wet-etch step in which aqueous HF cleaves the Si-Si bond of the Si(OH)₃-Si(SiH₃)₂GeH₃ cluster representing SiGe, 3 additional explicit water molecules, 1 M etchant, associative mechanism
functional: LC-ωPBE-D3(BJ)/SMD//B3LYP-D4
remark: this method missed its lab check
G(reactant complex) − G(separated reactants) at 25 °C: 18.2 kJ mol⁻¹
first transition-state free energy referenced to the reactants at infinite separation (silicon–fluorine bond formation, 25 °C): 51.0 kJ mol⁻¹
ΔG for forming the first intermediate, an adduct, from the separate reactants at 25 °C: 40.7 kJ mol⁻¹
relative Gibbs energy of TS2 (Si-Si cleavage, 25 °C, separated reactants = 0): 69.6 kJ mol⁻¹
Gibbs free energy of the second intermediate (bond cleaved, new group on the central atom) relative to the separated reactants at 25 °C: 52.0 kJ mol⁻¹
Gibbs free energy of the product complex relative to the separated reactants at 25 °C: -87.6 kJ mol⁻¹

baddeleyite-type HfO₂, Zr_Hf–Al_Hf, charge 0, spin 1/2, about C1 symmetry, nucleus: Al with 6 O at 1.85 to 2.12 Å, part of the defect, 2.12 Å from the atom with the most spin
functional: DD-PBE0 on HSE06 geometries
remark: a lower, rearranged state exists; the isotropic part lacks core polarization
isotropic ²⁷Al HFCC: -14.4 MHz
b(²⁷Al) = (A∥ − A_iso)/2: 0.83 MHz

amorphous Si3N4 with 4.3 NH2 and 4.3 NH per nm², gain peak (mostly the symmetric C-H stretch of CH3 bonded to N) in the infrared difference spectrum (after less before, reacting groups only, field normal to the surface, 20 cm-1 line width) of the step N-H* + Hf(NMe2)4 → N-Hf(NMe2)3* + HNMe2, 1.2 nm² cell
functional: r²SCAN+rVV10
remark: not checked against measurements; one small patch, and a learned potential made the glass; the product may have lower forms
increase in IIR per cell, reported as one line of the same peak amplitude: 130 km/mol

lone Bi ad-atom directly on RuAl(110), with no layer in between, before reaction with the surface
functional: PBEsol
remark: the same calculation in r2SCAN+rVV10 missed its lab check
adsorption energy relative to the isolated gas-phase atom (positive = exothermic): 4.20 eV

0°-aligned (parallel) bilayer of CdBr₂ on its sliding path from AbC–AbC to AbC–BcA stacking, atomic planes listed from the bottom, A/B/C for anions and a/b/c for cations
functional: r²SCAN+rVV10
remark: not checked against measurements
interlayer binding energy (in AbC BcA stacking): 11.75 meV/Å²
sliding barrier out of AbC BcA stacking: 13.75 meV per unit cell
sliding barrier per area (out of AbC BcA stacking): 1.010 meV/Å²
sliding barrier out of AbC AbC stacking: 13.37 meV per unit cell
peak interlayer shear stress (out of AbC BcA stacking): 223 MPa

YAl₃N₄ (space group Cm, No. 8), Re_Al defect, ordered-alloy cell, site 2a, N coordination number 4, mean interatomic distance to these N atoms 1.96 Å
functional: r2SCAN
dNN(Re–N) at q = +1: 1.95 Å
distance of the Re atom from the lattice site, charge +1: 0.21 Å
dNN(Re–N) at q = 0: 1.95 Å
distance of the Re atom from the lattice site, charge 0: 0.53 Å
dNN(Re–N) at q = -1: 1.96 Å
distance of the Re atom from the lattice site, charge -1: 0.64 Å

initially bare α-Al2O3(0001), after replacing 2.9 O per nm² by S, A = 1.37 nm² per surface cell
functional: HSE06//r²SCAN+rVV10
remark: a rebuilt layer, which a real surface needn't reach
change in the vacuum level from the unmodified surface, with potentials aligned deep in the slab: 2.38 eV

Si-Si bond oxidation by H₂O₂ in water (silicon cluster model Si(OH)₃-SiH₂SiH₃), extra explicit H2O: 3, etchant: 1 mol/L, reaction type: multistep oxidation
functional: PBE0-D3(BJ)/SMD//B3LYP-D4
remark: this method missed its lab check; the change with temperature is unreliable
log10(k_Eyring/s⁻¹) per bond at 80 °C with 1 mol/L etchant: -1.8

4H-SiC, V_C–Ge_Si, Si at the h site, C at the k site, total moment 0 μB for q = 0 and 1 μB for q = -1, metastable geometry for q = -1
functional: HSE06
remark: such values missed their lab check
E(q = 0, Req of q = -1) − E(q = 0, Req of q = 0): 0.55 eV
Huang–Rhys factor on the q = 0 potential energy surface, starting from the q = -1 structure: 15
effective mode energy in charge state 0, one-dimensional 0/-1 configuration coordinate: 34 meV
E(q = -1, Req of q = 0) − E(q = -1, Req of q = -1): 0.51 eV
Huang–Rhys factor on the q = -1 potential energy surface, starting from the q = 0 structure: 14
effective mode energy in charge state -1, one-dimensional 0/-1 configuration coordinate: 33 meV

bare GaAs(110) surface, surface Ga atom (bonded to 3 As, and to O of the adsorbate; 0.4 Å below the adsorbate-free surface's top heavy atom; one of 2 alike) beside intact adsorbed O3, adsorbed at an areal density of 0.74/nm²
functional: HSE06 ΔSCF on r²SCAN+rVV10 geometries
remark: its lab check passed, but had no case like this; its calibration, in a metal, may not carry over; at best metastable, as a reacted form is lower; a bond of the surface opens
Ga 2p3/2 binding energy (referenced to the vacuum level of the adsorbate-free surface, calibrated to one measured line): 1122.14 eV

the reaction cyclo[C(CH)CCHCHCH]* → cyclo[CCCHCHCH]* + CH* on Si-terminated ZrSi2(021) (axes c < a < b)
functional: rev-vdW-DF2
remark: this method missed its lab check; a much lower path may exist
forward activation barrier from the adsorbed reactant: 1.98 eV

F-modified TiN(100) (N → 3 F, 5.6 per nm²), initially bare, recoil ejection of F from the surface, F sitting 2.81 Å below the top atom, 3-fold coordinated to substrate Ti, one run after a 10.77 eV kick straight out along the normal, lateral cell area 0.71 nm², 0 K
functional: r²SCAN molecular dynamics
m(F) within the atomic spheres at t = 5.21 fs: 0.00 μB
m(F) within the atomic spheres at t = 10.69 fs: 0.00 μB
m(F) within the atomic spheres at t = 15.65 fs: 0.00 μB
m(F) within the atomic spheres at t = 22.46 fs: 0.00 μB
m(F) within the atomic spheres at t = 30.44 fs: 0.00 μB
m(F) within the atomic spheres at t = 37.9 fs: 0.00 μB

aqueous oxidation of the Si-Si bond of Si(OH)3-SiH2PH2 (a cluster model of phosphorus-doped silicon) by H2O2, extra explicit H2O: 3, etchant: 1 mol/L, reaction type: multistep oxidation
functional: ωB97M-V/C-PCM//B3LYP-D4
remark: this method missed its lab check; in ωB97M-V/SMD it lies below a neighboring minimum, so is no barrier from that side
relative Gibbs energy of TS2 (hydrogen transfer, 25 °C, separated reactants as zero): 63.8 kJ mol⁻¹

Al(CH₃)BrCl/D0_23-ZrAl₃(110) (Al-terminated)
functional: optB88-vdW//rev-vdW-DF2
remark: the same calculation in rev-vdW-DF2 missed its lab check on binding energies
ΔG_ads (harmonic approximation, 200 °C, 10 Pa): -0.64 eV
ΔG_ads (harmonic approximation, 300 °C, 10 Pa): -0.37 eV
ΔG_ads (harmonic approximation, 400 °C, 10 Pa): -0.10 eV

zinc-blende CdTe (space group F-43m, No. 216), Ru_Cd defect, total spin moment of 3 μB in the +1 charge state and 4 μB in the 0 charge state, with a metastable structure in the +1 charge state
functional: HISS
remark: a lower electronic state was found; one charge would lose its carrier to a band; such barriers missed their lab check, and real ones can be far lower
classical barrier to electron trapping by the defect in charge state +1, from configuration-coordinate curves: 1.54 eV

GaEt3 adsorbed on chlorinated rutile TiO2(110), with 2.6 terminal Cl and 2.6 bridging Cl per nm², 0.87 intact molecules per nm²
functional: r²SCAN+rVV10
remark: not checked against measurements; depends on the slab's thickness; at best metastable, as a reacted form is lower in r2SCAN+rVV10
adsorption energy (negative if bound): -1.28 eV